Calculated properties

| crystal | space group | system | functional | remark | result |
|---|---|---|---|---|---|
| zinc-blende CdTe | F-43m | Au on Cd's site, net spin 1 μB at charge 0 and 0 μB at charge -1 | DD-r2SCAN + one-dimensional multiphonon theory with HSE06 coupling | from an extrapolated curve; such values missed their lab check badly, and real capture can be far faster | hole-capture cross section of the -1 charge state at 300 K, direct multiphonon process 1.4e-16 cm² |
| Ta | P4₂/mnm, #136 | Fe_Ta, the lowest of the inequivalent sites | optB86b-vdW on r2SCAN geometries | not checked against measurements | heat of solution of Fe from bulk iron -0.19 eV |
| otherwise unpassivated GaSb(110) surface | - | reaction AsH2* → AsH* + H* (decomposition of an adsorbed fragment; the group's H moves to a surface Sb atom that is three or more bonds from its site, and its As atom bonds to a surface Ga atom that is two bonds from its site) at two bonded surface atoms (Ga-AsH2 and Sb-H), 1.58 nm² cell | r2SCAN+rVV10 | the surface rearranged as it relaxed | change in activation barrier due to zero-point energy -0.09 eV; zero-point vibrational contribution to the energy of reaction -0.02 eV |
| Ge dangling bond (backed by two Si and one Ge) with N in place of the Ge near the interface of SiO2 on relaxed Si0.5Ge0.5(001) | - | 1.4 Å into the Si0.5Ge0.5 from interface 1 | r²SCAN | one site in one model; one charge is only metastable; includes a wider rearrangement of the stack; the same calculation in HSE06 missed its lab check | ε(+2/+1) − E_VBM, Si₀.₅Ge₀.₅ -0.47 eV; ε(+2/0) − E_VBM, Si₀.₅Ge₀.₅ -0.94 eV; ε(+1/0) − E_VBM, Si₀.₅Ge₀.₅ -1.41 eV |
| 4H-SiC | - | B on the C site neighboring vanadium on the Si site, in its lowest form at each charge | DD-r2SCAN | not checked against measurements | relaxation volume in charge state 0 6.1 Å^3; biaxial strain coefficient of the formation energy, (001) plane, tensile strain positive, charge state q = 0 -242 meV/%; slope of defect formation energy vs. axial tensile strain, uniaxial stress in the [100] direction, q = 0 -96 meV/% |
| O₂ as a molecular interstitial in an amorphous oxide with cation composition Ga:Zn = 2:1 | - | mean over sites beside voids | DD-PBE0 | a learned potential made the glass; not checked against measurements; it may sooner change its charge at most sites; a lower hop is often missed; one hop doesn't show how mobile it is | lowest single-hop migration barrier of O₂ in charge state 0 1.56 eV |
| NbAl₃ | I4/mmm, #139 | vacancy-mediated Zn diffusion, on Al's site, paired with a vacancy of Al | optB86b-vdW on r2SCAN geometries | not checked against measurements; activation energies built on it missed their lab check | migration barrier within the (001) plane 1.03 eV; upper bound on the migration barrier for three-dimensional diffusion 1.18 eV; highest transition-state energy among the impurity hops, referenced to the ground-state impurity–vacancy complex 1.03 eV |
| AlH3(N(CH3)3) adsorbed on Al-terminated RuAl(100) precovered with 2.5 (EtCp) per nm² | - | 1.61 nm² cell | rev-vdW-DF2 | this method missed its lab check on clean surfaces; the layer rearranges into a higher form than its reference, and a lower one may exist; the search may have missed a lower arrangement of the layer | adsorption energy ΔE_ads (exothermic negative) -1.45 eV |
| interstitial H in a non-crystalline In-Hf-Zn mixed oxide (In:Hf:Zn = 3:1:2 by moles of metal) | - | 145-atom sample no. 6 | HISS + transition-state theory with r2SCAN prefactors | a learned potential made the glass; the activation energy is too high, to judge by measurements on In-Ga-Zn oxides; corrected for the glass's own relaxation | log₁₀ Dq (cm² s⁻¹), q = +1, at 100 °C -24.3; log₁₀ Dq (cm² s⁻¹), q = +1, at 200 °C -19.4; log₁₀ Dq (cm² s⁻¹), q = +1, at 300 °C -16.2; log₁₀ Dq (cm² s⁻¹), q = +1, at 400 °C -13.9 |
| NiCp(NO) adsorbed on Ni-terminated δ-Ni2Si(100) (axes b < a < c) precovered with 13.4 Si per nm² | - | 1.05 nm² cell | r2SCAN+rVV10//rev-vdW-DF2 | the same calculation in rev-vdW-DF2 missed its lab check on clean surfaces; an adsorbed state may be short-lived | adsorption energy ΔE_ads (exothermic negative) -3.28 eV |
| Ge at the Σ3 symmetric tilt boundary with (112) boundary plane and [1-10] tilt axis in fcc Rh | - | substituting on the most open Rh site, one solute atom per 0.71 nm² | r²SCAN | this method missed its lab check | ΔE_seg (bulk Rh substitutional reference, negative = exothermic segregation) -0.07 eV |
| (benzene)(1,3-cyclohexadiene)ruthenium adsorbed on bare β-Mo2N(001) | - | coverage 0.69 per nm², intact | r2SCAN+rVV10 | partly dissociated, with a bond stretched by over 18%; the surface is metastable, as it has a lower form | minimum Ru-N distance between adsorbate Ru and surface N 2.11 Å; largest change in ruthenium-carbon bond length on adsorption 1.939 Å |